Relaxed structures from a DFT study of these cases:
- MoCl5 adsorbed on β-Si3N4(0001) with 6.0 Si-H and 6.0 NH per nm²
- the reaction Si-H* + MoCl5 → Si-Cl* + MoHCl4 on β-Si3N4(0001) with 6.0 Si-H and 6.0 NH per nm²
- the reaction Si-H* + MoCl5 → Si-MoCl4* + HCl on β-Si3N4(0001) with 6.0 Si-H and 6.0 NH per nm²

They can include metastable forms and reference structures, such as a clean host or a free molecule. Learned potentials proposed many of the starting structures, and made any amorphous part.

A slab (Cl5H36MoN60Si45, net moment 3 μB), relaxed in r2SCAN+rVV10 with the first 60 atoms held:
147
Lattice="13.1581 0 0 -6.5791 11.3953 0 0 0 27.5" pbc="T T F"
H 10.907 0.976 6
H 6.859 1.361 6
H 1.971 1.461 6
H 4.328 4.775 6
H 0.28 5.159 6
H 8.55 5.26 6
H -2.251 8.573 6
H 6.859 8.958 6
H 1.971 9.058 6
H 4.546 1.866 6.36
H -0.657 2.727 6.36
H 9.268 3.005 6.359
H -2.033 5.664 6.36
H 5.922 6.525 6.36
H 2.69 6.803 6.359
H 4.546 9.463 6.36
H -0.657 10.323 6.36
H -3.89 10.602 6.359
N 8.772 0 7.197
Si 10.487 0.212 7.197
Si 7.731 1.378 7.197
Si 1.52 2.207 7.197
N -0.203 2.392 7.197
N 4.609 2.426 7.197
N 8.752 2.779 7.197
N 2.193 3.798 7.197
Si 3.908 4.011 7.197
Si 1.152 5.177 7.197
Si 8.099 6.006 7.197
N -1.97 6.225 7.197
N 6.376 6.19 7.197
N 2.173 6.577 7.197
N -4.386 7.597 7.197
Si -2.672 7.809 7.197
Si 7.731 8.975 7.197
Si 1.52 9.804 7.197
N -0.203 9.989 7.197
N 4.609 10.023 7.197
N -4.406 10.375 7.197
N 4.386 0 8.649
N 10.985 1.02 8.649
N 1.97 1.372 8.649
N 6.782 1.406 8.649
Si 5.059 1.591 8.649
Si -1.152 2.42 8.649
Si 9.251 3.586 8.649
N -2.193 3.798 8.649
N 4.406 4.818 8.649
N 0.203 5.205 8.649
N 8.549 5.171 8.649
Si -1.52 5.39 8.649
Si 5.427 6.218 8.649
Si 2.672 7.384 8.649
N 4.386 7.597 8.649
N -2.173 8.617 8.649
N 1.97 8.969 8.649
N 6.782 9.003 8.649
Si 5.059 9.188 8.649
Si -1.152 10.017 8.649
Si -3.908 11.183 8.649
N 8.768 0.003 10.102
Si 10.482 0.209 10.095
Si 7.735 1.386 10.099
Si 1.502 2.21 10.101
N -0.216 2.38 10.1
N 4.607 2.402 10.108
N 8.758 2.789 10.099
N 2.196 3.787 10.139
Si 3.917 4 10.101
Si 1.164 5.185 10.098
Si 8.089 6.002 10.095
N -1.956 6.217 10.11
N 6.365 6.199 10.102
N 2.183 6.588 10.096
N -4.386 7.597 10.112
Si -2.668 7.797 10.097
Si 7.735 8.971 10.084
Si 1.512 9.812 10.095
N -0.222 9.986 10.106
N 4.618 10.021 10.095
N -4.402 10.39 10.107
N 10.965 1.017 11.532
N 6.792 1.384 11.539
N 4.378 4.836 11.524
N 0.227 5.177 11.53
N 8.568 5.177 11.527
N -2.227 8.639 11.546
N 1.989 8.997 11.526
N 6.777 8.985 11.514
Si -3.88 11.221 11.519
N 1.965 1.379 11.587
Si 5.085 1.616 11.593
Si -1.169 2.402 11.565
Si 9.25 3.588 11.567
N -2.191 3.794 11.648
Si -1.486 5.373 11.569
Si 5.409 6.219 11.562
Si 2.667 7.409 11.56
N 4.386 7.611 11.649
Si 5.049 9.199 11.561
Si -1.145 9.997 11.579
N -2.192 11.392 11.707
N -0.158 2.386 12.936
N 4.59 2.528 12.942
N 6.457 6.261 12.936
N 2.149 6.561 12.93
Si 10.477 0.265 13.024
Si 7.706 1.349 13.024
Si 1.516 2.281 13.009
N 8.714 2.737 12.952
Si 3.924 4.105 13.047
Si 1.103 5.229 13.038
Si 8.15 5.949 13.013
N -1.949 6.261 12.962
Si -2.639 7.808 13.014
Si 7.62 8.747 12.978
Si 1.572 9.788 13.017
N -0.14 9.948 12.959
N 4.623 10.097 12.957
N -4.523 10.307 12.991
N -4.347 7.557 13.134
N 2.196 11.393 13.145
N 2.187 3.84 13.294
H -5.165 10.964 13.449
H -3.76 10.236 13.67
H -0.563 2.754 13.815
H 9.223 2.968 13.799
H -1.83 5.758 13.836
H 5.96 6.268 13.821
H 2.563 6.802 13.828
H 4.52 9.527 13.789
H -0.583 10.26 13.815
H 4.675 2.096 13.862
H 4.398 5.026 14.074
H 0.149 5.301 14.126
H 10.958 1.057 14.168
H 6.778 1.368 14.17
H 8.541 5.157 14.187
H -2.226 8.641 14.166
H 6.77 8.92 14.161
H 2.024 8.982 14.165
Cl 1.953 1.21 14.795
Cl -0.482 3.548 15.817
Cl 4.368 3.154 16.004
Mo 1.99 3.62 15.988
Cl 2.231 5.951 16.149
Cl 1.813 2.927 18.166

A slab (Cl5H36MoN60Si45, net moment 1 μB), relaxed in r2SCAN+rVV10 with the first 60 atoms held:
147
Lattice="13.1581 0 0 -6.5791 11.3953 0 0 0 27.5" pbc="T T F"
H 10.907 0.976 6
H 6.859 1.361 6
H 1.971 1.461 6
H 4.328 4.775 6
H 0.28 5.159 6
H 8.55 5.26 6
H -2.251 8.573 6
H 6.859 8.958 6
H 1.971 9.058 6
H 4.546 1.866 6.36
H -0.657 2.727 6.36
H 9.268 3.005 6.359
H -2.033 5.664 6.36
H 5.922 6.525 6.36
H 2.69 6.803 6.359
H 4.546 9.463 6.36
H -0.657 10.323 6.36
H -3.89 10.602 6.359
N 8.772 0 7.197
Si 10.487 0.212 7.197
Si 7.731 1.378 7.197
Si 1.52 2.207 7.197
N -0.203 2.392 7.197
N 4.609 2.426 7.197
N 8.752 2.779 7.197
N 2.193 3.798 7.197
Si 3.908 4.011 7.197
Si 1.152 5.177 7.197
Si 8.099 6.006 7.197
N -1.97 6.225 7.197
N 6.376 6.19 7.197
N 2.173 6.577 7.197
N -4.386 7.597 7.197
Si -2.672 7.809 7.197
Si 7.731 8.975 7.197
Si 1.52 9.804 7.197
N -0.203 9.989 7.197
N 4.609 10.023 7.197
N -4.406 10.375 7.197
N 4.386 0 8.649
N 10.985 1.02 8.649
N 1.97 1.372 8.649
N 6.782 1.406 8.649
Si 5.059 1.591 8.649
Si -1.152 2.42 8.649
Si 9.251 3.586 8.649
N -2.193 3.798 8.649
N 4.406 4.818 8.649
N 0.203 5.205 8.649
N 8.549 5.171 8.649
Si -1.52 5.39 8.649
Si 5.427 6.218 8.649
Si 2.672 7.384 8.649
N 4.386 7.597 8.649
N -2.173 8.617 8.649
N 1.97 8.969 8.649
N 6.782 9.003 8.649
Si 5.059 9.188 8.649
Si -1.152 10.017 8.649
Si -3.908 11.183 8.649
N 8.774 0.001 10.108
Si 10.489 0.203 10.096
Si 7.741 1.386 10.095
Si 1.509 2.211 10.093
N -0.218 2.397 10.103
N 4.616 2.412 10.105
N 8.762 2.792 10.104
N 2.192 3.8 10.111
Si 3.91 3.999 10.096
Si 1.16 5.183 10.092
Si 8.088 6.01 10.096
N -1.956 6.213 10.104
N 6.36 6.191 10.104
N 2.177 6.591 10.106
N -4.385 7.596 10.107
Si -2.669 7.798 10.093
Si 7.739 8.981 10.095
Si 1.51 9.811 10.094
N -0.217 9.99 10.103
N 4.615 10.01 10.103
N -4.399 10.387 10.102
N 10.965 1.024 11.534
N 1.987 1.39 11.527
N 6.795 1.386 11.534
N 4.383 4.819 11.534
N 0.213 5.185 11.545
N 8.561 5.189 11.533
N -2.195 8.619 11.527
N 1.981 8.99 11.532
N 6.789 8.981 11.53
Si 5.08 1.584 11.568
Si -1.161 2.409 11.571
Si 9.243 3.603 11.572
Si -1.511 5.394 11.576
Si 5.416 6.205 11.569
Si 2.663 7.408 11.568
Si 5.076 9.188 11.57
Si -1.159 9.999 11.57
Si -3.914 11.195 11.568
N -2.192 3.803 11.678
N 4.382 7.597 11.678
N -2.191 11.392 11.679
N -0.139 2.375 12.949
N -4.464 10.336 12.948
Si 10.478 0.257 13.012
Si 7.705 1.354 13.012
Si 1.564 2.184 13.007
N 4.612 2.482 12.952
N 8.704 2.746 12.956
Si 3.921 4.045 13.014
Si 1.173 5.137 12.973
Si 8.133 5.991 13.012
N 6.428 6.161 12.952
N -1.973 6.297 12.957
N 2.119 6.547 12.959
Si -2.693 7.856 13.002
Si 7.697 8.941 13.008
Si 1.566 9.797 13.011
N -0.141 9.955 12.954
N 4.604 10.089 12.951
N 8.765 7.593 13.146
N 8.774 0.004 13.15
N 2.208 3.79 13.151
H 4.588 1.939 13.805
H -0.604 2.617 13.816
H 9.195 2.998 13.806
H -2.105 5.727 13.789
H 5.966 6.441 13.808
H 2.625 6.755 13.812
H 4.572 9.542 13.802
H -0.602 10.256 13.803
H -3.966 10.573 13.796
H 2.031 1.373 14.145
H -2.255 8.684 14.143
H 10.952 1.042 14.171
H 6.788 1.364 14.172
H 4.388 4.83 14.17
H 0.252 5.138 14.211
H 8.574 5.191 14.171
H 2.026 8.997 14.165
H 6.781 8.959 14.168
Cl -0.177 7.447 15.545
Cl -2.071 4.78 15.981
Cl 0.695 3.137 16.115
Mo 0.192 5.354 16.282
Cl 2.483 5.798 16.346
Cl -0.054 5.612 18.493

A slab (Cl5H36MoN60Si45, net moment 1 μB), relaxed in r2SCAN+rVV10 with the first 60 atoms held:
147
Lattice="13.1581 0 0 -6.5791 11.3953 0 0 0 27.5" pbc="T T F"
H 10.907 0.976 6
H 6.859 1.361 6
H 1.971 1.461 6
H 4.328 4.775 6
H 0.28 5.159 6
H 8.55 5.26 6
H -2.251 8.573 6
H 6.859 8.958 6
H 1.971 9.058 6
H 4.546 1.866 6.36
H -0.657 2.727 6.36
H 9.268 3.005 6.359
H -2.033 5.664 6.36
H 5.922 6.525 6.36
H 2.69 6.803 6.359
H 4.546 9.463 6.36
H -0.657 10.323 6.36
H -3.89 10.602 6.359
N 8.772 0 7.197
Si 10.487 0.212 7.197
Si 7.731 1.378 7.197
Si 1.52 2.207 7.197
N -0.203 2.392 7.197
N 4.609 2.426 7.197
N 8.752 2.779 7.197
N 2.193 3.798 7.197
Si 3.908 4.011 7.197
Si 1.152 5.177 7.197
Si 8.099 6.006 7.197
N -1.97 6.225 7.197
N 6.376 6.19 7.197
N 2.173 6.577 7.197
N -4.386 7.597 7.197
Si -2.672 7.809 7.197
Si 7.731 8.975 7.197
Si 1.52 9.804 7.197
N -0.203 9.989 7.197
N 4.609 10.023 7.197
N -4.406 10.375 7.197
N 4.386 0 8.649
N 10.985 1.02 8.649
N 1.97 1.372 8.649
N 6.782 1.406 8.649
Si 5.059 1.591 8.649
Si -1.152 2.42 8.649
Si 9.251 3.586 8.649
N -2.193 3.798 8.649
N 4.406 4.818 8.649
N 0.203 5.205 8.649
N 8.549 5.171 8.649
Si -1.52 5.39 8.649
Si 5.427 6.218 8.649
Si 2.672 7.384 8.649
N 4.386 7.597 8.649
N -2.173 8.617 8.649
N 1.97 8.969 8.649
N 6.782 9.003 8.649
Si 5.059 9.188 8.649
Si -1.152 10.017 8.649
Si -3.908 11.183 8.649
N 8.771 -0.001 10.111
Si 10.489 0.202 10.093
Si 7.739 1.387 10.095
Si 1.511 2.212 10.095
N -0.217 2.393 10.102
N 4.616 2.412 10.104
N 8.761 2.792 10.104
N 2.193 3.8 10.106
Si 3.909 4 10.096
Si 1.16 5.185 10.093
Si 8.087 6.011 10.095
N -1.965 6.212 10.103
N 6.36 6.192 10.104
N 2.177 6.595 10.104
N -4.388 7.598 10.108
Si -2.672 7.798 10.094
Si 7.737 8.983 10.096
Si 1.51 9.809 10.092
N -0.218 9.986 10.106
N 4.612 10.008 10.104
N -4.398 10.387 10.103
N 10.961 1.026 11.527
N 1.986 1.39 11.53
N 6.793 1.387 11.534
N 4.384 4.819 11.533
N 0.212 5.185 11.527
N 8.56 5.192 11.534
N -2.197 8.616 11.532
N 1.983 8.988 11.545
N 6.788 8.984 11.534
Si 5.076 1.588 11.569
Si -1.159 2.409 11.568
Si 9.246 3.608 11.568
Si -1.501 5.392 11.57
Si 5.416 6.203 11.572
Si 2.662 7.39 11.577
Si 5.073 9.185 11.571
Si -1.168 9.998 11.568
Si -3.916 11.197 11.57
N -2.191 3.802 11.679
N 4.382 7.595 11.678
N -2.192 11.392 11.678
N -0.141 2.361 12.948
N 4.592 10.088 12.949
Si 10.484 0.262 13.007
Si 7.694 1.373 13.014
Si 1.566 2.195 13.008
N 4.608 2.486 12.952
N 8.701 2.753 12.952
Si 3.903 4.048 13.012
Si 1.122 5.136 13.002
Si 8.133 5.996 13.012
N 6.429 6.165 12.956
N -1.972 6.295 12.954
N 2.112 6.538 12.957
Si -2.688 7.853 13.011
Si 7.697 8.946 13.012
Si 1.544 9.843 12.973
N -0.15 9.957 12.958
N -4.461 10.338 12.951
N 8.772 0.017 13.15
N 2.2 3.795 13.146
N 8.768 7.597 13.151
H 4.597 1.946 13.807
H -0.595 2.673 13.796
H 9.185 3.004 13.805
H -1.999 5.747 13.804
H 5.964 6.464 13.806
H 2.67 6.711 13.79
H 4.617 9.565 13.817
H -0.583 10.288 13.814
H -3.971 10.585 13.802
H 10.954 1.073 14.145
H 0.185 5.101 14.142
H 2.008 1.393 14.168
H 6.781 1.385 14.17
H 4.375 4.83 14.17
H 8.583 5.197 14.172
H -2.224 8.651 14.166
H 2.001 9.046 14.213
H 6.779 8.964 14.172
Cl 0.226 7.506 15.573
Cl 3.497 7.225 15.974
Cl 3.522 10.434 16.118
Mo 1.857 8.884 16.29
Cl 0.329 10.647 16.346
Cl 1.753 8.536 18.497

A slab (Cl5H36MoN60Si45, net moment 1 μB), relaxed in r2SCAN+rVV10 with the first 60 atoms held:
147
Lattice="13.1581 0 0 -6.5791 11.3953 0 0 0 27.5" pbc="T T F"
H 10.907 0.976 6
H 6.859 1.361 6
H 1.971 1.461 6
H 4.328 4.775 6
H 0.28 5.159 6
H 8.55 5.26 6
H -2.251 8.573 6
H 6.859 8.958 6
H 1.971 9.058 6
H 4.546 1.866 6.36
H -0.657 2.727 6.36
H 9.268 3.005 6.359
H -2.033 5.664 6.36
H 5.922 6.525 6.36
H 2.69 6.803 6.359
H 4.546 9.463 6.36
H -0.657 10.323 6.36
H -3.89 10.602 6.359
N 8.772 0 7.197
Si 10.487 0.212 7.197
Si 7.731 1.378 7.197
Si 1.52 2.207 7.197
N -0.203 2.392 7.197
N 4.609 2.426 7.197
N 8.752 2.779 7.197
N 2.193 3.798 7.197
Si 3.908 4.011 7.197
Si 1.152 5.177 7.197
Si 8.099 6.006 7.197
N -1.97 6.225 7.197
N 6.376 6.19 7.197
N 2.173 6.577 7.197
N -4.386 7.597 7.197
Si -2.672 7.809 7.197
Si 7.731 8.975 7.197
Si 1.52 9.804 7.197
N -0.203 9.989 7.197
N 4.609 10.023 7.197
N -4.406 10.375 7.197
N 4.386 0 8.649
N 10.985 1.02 8.649
N 1.97 1.372 8.649
N 6.782 1.406 8.649
Si 5.059 1.591 8.649
Si -1.152 2.42 8.649
Si 9.251 3.586 8.649
N -2.193 3.798 8.649
N 4.406 4.818 8.649
N 0.203 5.205 8.649
N 8.549 5.171 8.649
Si -1.52 5.39 8.649
Si 5.427 6.218 8.649
Si 2.672 7.384 8.649
N 4.386 7.597 8.649
N -2.173 8.617 8.649
N 1.97 8.969 8.649
N 6.782 9.003 8.649
Si 5.059 9.188 8.649
Si -1.152 10.017 8.649
Si -3.908 11.183 8.649
N 8.771 0.001 10.112
Si 10.489 0.201 10.095
Si 7.739 1.385 10.093
Si 1.509 2.211 10.096
N -0.219 2.393 10.104
N 4.623 2.414 10.104
N 8.756 2.793 10.106
N 2.194 3.797 10.107
Si 3.91 3.999 10.094
Si 1.16 5.182 10.095
Si 8.089 6.013 10.093
N -1.964 6.212 10.103
N 6.362 6.192 10.103
N 2.181 6.589 10.102
N -4.385 7.598 10.108
Si -2.669 7.8 10.096
Si 7.74 8.983 10.095
Si 1.51 9.807 10.093
N -0.217 9.994 10.103
N 4.616 10.009 10.105
N -4.397 10.389 10.104
N 10.962 1.021 11.534
N 1.982 1.391 11.533
N 6.792 1.386 11.546
N 4.384 4.82 11.528
N 0.211 5.182 11.531
N 8.561 5.192 11.531
N -2.193 8.621 11.533
N 1.987 8.987 11.528
N 6.795 8.983 11.534
Si 5.069 1.596 11.576
Si -1.162 2.407 11.57
Si 9.242 3.61 11.568
Si -1.503 5.39 11.57
Si 5.42 6.2 11.571
Si 2.665 7.397 11.568
Si 5.079 9.181 11.569
Si -1.161 10.006 11.569
Si -3.915 11.2 11.571
N 4.387 0.004 11.676
N 10.962 3.799 11.678
N 4.388 7.593 11.679
N 2.115 6.538 12.948
N -0.14 9.972 12.948
Si 10.499 0.248 13.014
Si 7.751 1.34 12.975
Si 1.554 2.192 13.012
N -0.151 2.363 12.952
N 4.606 2.497 12.957
N 8.698 2.75 12.958
Si 3.887 4.056 13.004
Si 1.118 5.142 13.008
Si 8.146 5.999 13.01
N 6.438 6.155 12.954
N -1.975 6.292 12.951
Si -2.68 7.854 13.011
Si 7.705 8.951 13.012
Si 1.563 9.783 13.008
N 4.61 10.079 12.952
N -4.455 10.343 12.956
N 2.187 3.794 13.147
N -4.384 7.602 13.149
N 2.207 11.388 13.153
H 4.477 1.929 13.791
H -0.613 2.642 13.808
H 9.202 2.961 13.813
H -2.005 5.745 13.802
H 5.976 6.445 13.806
H 2.611 6.777 13.797
H 4.583 9.535 13.805
H -0.605 10.215 13.814
H -3.966 10.597 13.806
H 4.327 4.882 14.145
H 2.026 8.972 14.149
H 10.969 1.031 14.169
H 6.829 1.347 14.212
H 1.995 1.391 14.17
H 0.202 5.16 14.168
H 8.608 5.2 14.164
H -2.206 8.639 14.171
H 6.788 8.962 14.172
Cl 6.436 3.674 15.54
Cl 4.487 1.08 16.043
Cl 0.627 10.745 16.123
Mo 6.773 1.58 16.291
Cl 9.074 1.971 16.33
Cl 6.572 1.859 18.505

A slab (Cl5H36MoN60Si45, net moment 1 μB), relaxed in r2SCAN+rVV10 with the first 60 atoms held:
147
Lattice="13.1581 0 0 -6.5791 11.3953 0 0 0 27.5" pbc="T T F"
H 10.907 0.976 6
H 6.859 1.361 6
H 1.971 1.461 6
H 4.328 4.775 6
H 0.28 5.159 6
H 8.55 5.26 6
H -2.251 8.573 6
H 6.859 8.958 6
H 1.971 9.058 6
H 4.546 1.866 6.36
H -0.657 2.727 6.36
H 9.268 3.005 6.359
H -2.033 5.664 6.36
H 5.922 6.525 6.36
H 2.69 6.803 6.359
H 4.546 9.463 6.36
H -0.657 10.323 6.36
H -3.89 10.602 6.359
N 8.772 0 7.197
Si 10.487 0.212 7.197
Si 7.731 1.378 7.197
Si 1.52 2.207 7.197
N -0.203 2.392 7.197
N 4.609 2.426 7.197
N 8.752 2.779 7.197
N 2.193 3.798 7.197
Si 3.908 4.011 7.197
Si 1.152 5.177 7.197
Si 8.099 6.006 7.197
N -1.97 6.225 7.197
N 6.376 6.19 7.197
N 2.173 6.577 7.197
N -4.386 7.597 7.197
Si -2.672 7.809 7.197
Si 7.731 8.975 7.197
Si 1.52 9.804 7.197
N -0.203 9.989 7.197
N 4.609 10.023 7.197
N -4.406 10.375 7.197
N 4.386 0 8.649
N 10.985 1.02 8.649
N 1.97 1.372 8.649
N 6.782 1.406 8.649
Si 5.059 1.591 8.649
Si -1.152 2.42 8.649
Si 9.251 3.586 8.649
N -2.193 3.798 8.649
N 4.406 4.818 8.649
N 0.203 5.205 8.649
N 8.549 5.171 8.649
Si -1.52 5.39 8.649
Si 5.427 6.218 8.649
Si 2.672 7.384 8.649
N 4.386 7.597 8.649
N -2.173 8.617 8.649
N 1.97 8.969 8.649
N 6.782 9.003 8.649
Si 5.059 9.188 8.649
Si -1.152 10.017 8.649
Si -3.908 11.183 8.649
N 8.77 0.001 10.108
Si 10.485 0.201 10.094
Si 7.737 1.386 10.096
Si 1.51 2.212 10.093
N -0.217 2.389 10.106
N 4.612 2.412 10.104
N 8.76 2.79 10.103
N 2.192 3.797 10.111
Si 3.91 4 10.093
Si 1.16 5.186 10.096
Si 8.09 6.011 10.095
N -1.963 6.211 10.104
N 6.362 6.191 10.102
N 2.182 6.59 10.104
N -4.385 7.598 10.106
Si -2.67 7.799 10.096
Si 7.739 8.983 10.093
Si 1.508 9.809 10.095
N -0.22 9.991 10.104
N 4.614 10.011 10.103
N -4.403 10.393 10.103
N 10.96 1.02 11.532
N 1.984 1.392 11.545
N 6.788 1.388 11.534
N 4.381 4.825 11.526
N 0.214 5.185 11.534
N 8.566 5.188 11.53
N -2.196 8.618 11.533
N 1.981 8.991 11.534
N 6.791 8.982 11.526
Si 5.072 1.589 11.571
Si -1.167 2.4 11.569
Si 9.242 3.6 11.57
Si -1.503 5.387 11.57
Si 5.42 6.207 11.568
Si 2.667 7.406 11.568
Si 5.078 9.19 11.571
Si -1.163 10.002 11.572
Si -3.917 11.189 11.577
N -2.191 3.795 11.679
N 4.388 7.6 11.679
N -2.198 11.394 11.677
N 4.592 2.492 12.949
N 6.438 6.159 12.947
Si 10.47 0.257 13.011
Si 7.696 1.349 13.012
Si 1.545 2.246 12.974
N -0.149 2.357 12.959
N 8.697 2.741 12.951
Si 3.905 4.061 13.007
Si 1.115 5.171 13.014
Si 8.145 5.994 13.008
N -1.971 6.285 12.952
N 2.122 6.552 12.952
Si -2.677 7.847 13.012
Si 7.7 8.934 13.003
Si 1.554 9.795 13.012
N -0.151 9.964 12.956
N 4.608 10.094 12.953
N -4.47 10.337 12.956
N 2.193 3.816 13.15
N -4.38 7.594 13.146
N 8.767 0 13.15
H 4.619 1.97 13.818
H -0.583 2.682 13.816
H 9.187 2.988 13.802
H -1.982 5.745 13.807
H 5.984 6.469 13.796
H 2.605 6.804 13.805
H 4.592 9.551 13.807
H -0.615 10.266 13.805
H -3.919 10.516 13.792
H 4.374 4.874 14.143
H 6.762 8.899 14.141
H 10.933 1.054 14.165
H 2.005 1.45 14.213
H 6.78 1.367 14.172
H 0.201 5.185 14.169
H 8.587 5.192 14.168
H -2.203 8.628 14.171
H 2.003 8.995 14.172
Cl -6.337 11.31 15.578
Cl -3.029 11.067 15.914
Cl 3.543 2.854 16.123
Mo 1.883 1.29 16.288
Cl 0.376 3.07 16.322
Cl 1.763 0.895 18.483

A slab (Cl4H35MoN60Si45, net moment 1 μB), relaxed in r2SCAN+rVV10 with the first 60 atoms held:
145
Lattice="13.1581 0 0 -6.5791 11.3953 0 0 0 27.5" pbc="T T F"
H 10.907 0.976 6
H 6.859 1.361 6
H 1.971 1.461 6
H 4.328 4.775 6
H 0.28 5.159 6
H 8.55 5.26 6
H -2.251 8.573 6
H 6.859 8.958 6
H 1.971 9.058 6
H 4.546 1.866 6.36
H -0.657 2.727 6.36
H 9.269 3.005 6.359
H -2.033 5.664 6.36
H 5.922 6.525 6.36
H 2.689 6.803 6.359
H 4.546 9.463 6.36
H -0.657 10.323 6.36
H -3.89 10.602 6.359
N 8.772 0 7.197
Si 10.487 0.212 7.197
Si 7.731 1.379 7.197
Si 1.52 2.207 7.197
N -0.203 2.392 7.197
N 4.609 2.426 7.197
N 8.752 2.779 7.197
N 2.193 3.798 7.197
Si 3.908 4.011 7.197
Si 1.152 5.177 7.197
Si 8.099 6.006 7.197
N -1.97 6.225 7.197
N 6.376 6.191 7.197
N 2.173 6.577 7.197
N -4.386 7.597 7.197
Si -2.672 7.809 7.197
Si 7.731 8.975 7.197
Si 1.52 9.804 7.197
N -0.203 9.989 7.197
N 4.609 10.023 7.197
N -4.406 10.375 7.197
N 4.386 0 8.649
N 10.985 1.02 8.649
N 1.97 1.372 8.649
N 6.783 1.406 8.649
Si 5.059 1.591 8.649
Si -1.152 2.42 8.649
Si 9.251 3.586 8.649
N -2.193 3.799 8.649
N 4.406 4.818 8.649
N 0.203 5.205 8.649
N 8.549 5.171 8.649
Si -1.52 5.389 8.649
Si 5.427 6.218 8.649
Si 2.672 7.384 8.649
N 4.386 7.597 8.649
N -2.173 8.617 8.649
N 1.97 8.969 8.649
N 6.782 9.003 8.649
Si 5.059 9.188 8.649
Si -1.152 10.017 8.649
Si -3.908 11.183 8.649
Si 10.489 0.203 10.093
Si 7.739 1.387 10.097
Si 1.51 2.213 10.094
N -0.218 2.393 10.102
N 4.622 2.415 10.105
N 8.759 2.791 10.104
N 2.194 3.801 10.109
Si 3.911 4.002 10.096
Si 1.16 5.186 10.094
Si 8.085 6.007 10.095
N -1.964 6.211 10.102
N 6.359 6.188 10.103
N 2.176 6.596 10.104
N 8.769 7.594 10.106
Si -2.675 7.794 10.09
Si 7.74 8.981 10.093
Si 1.511 9.805 10.101
N -0.215 9.984 10.098
N 4.614 10.012 10.101
N -4.399 10.388 10.102
N 2.192 11.393 10.125
N 10.952 1.037 11.526
N 1.983 1.393 11.532
N 6.797 1.381 11.541
N 4.382 4.822 11.536
N 0.212 5.188 11.531
N 8.556 5.187 11.536
N -2.204 8.616 11.526
N 6.795 8.979 11.531
Si -1.18 9.997 11.543
Si 5.077 1.589 11.569
Si -1.16 2.414 11.566
Si 9.245 3.605 11.566
Si -1.502 5.394 11.569
Si 5.419 6.206 11.57
Si 2.669 7.392 11.573
N 1.981 8.984 11.563
Si 5.082 9.19 11.564
Si -3.921 11.2 11.567
N 4.383 0 11.669
N -2.192 3.805 11.679
N 4.386 7.6 11.67
N -0.145 2.365 12.949
N -0.165 9.966 12.924
N 4.635 10.111 12.937
N -4.458 10.339 12.95
Si 10.502 0.262 13.004
Si 7.695 1.364 13.021
Si 1.562 2.2 13.008
N 4.606 2.487 12.954
N 8.714 2.735 12.951
Si 3.901 4.05 13.012
Si 1.119 5.146 13.006
Si 8.135 5.998 13.012
N 6.43 6.171 12.956
N -1.969 6.297 12.952
N 2.11 6.547 12.959
Si -2.684 7.854 13.009
Si 7.701 8.946 13.009
Si 1.525 9.802 13.017
N 2.195 3.802 13.153
N -4.386 7.597 13.155
N 2.202 11.387 13.187
H 4.578 1.94 13.805
H -0.6 2.683 13.796
H 9.203 2.986 13.8
H -1.988 5.754 13.805
H 5.972 6.515 13.792
H 2.719 6.685 13.76
H 4.675 9.574 13.796
H -0.618 10.28 13.774
H -3.969 10.587 13.8
H 10.947 1.063 14.161
H 2.005 1.399 14.169
H 6.791 1.382 14.182
H 4.371 4.834 14.172
H 0.195 5.149 14.161
H 8.584 5.192 14.169
H -2.206 8.645 14.164
H 6.788 8.964 14.17
Cl 3.936 7.94 15.243
Mo 1.998 9.263 15.518
Cl 0.104 10.504 16.007
Cl 0.953 7.421 16.247
Cl 3.293 10.8 16.541
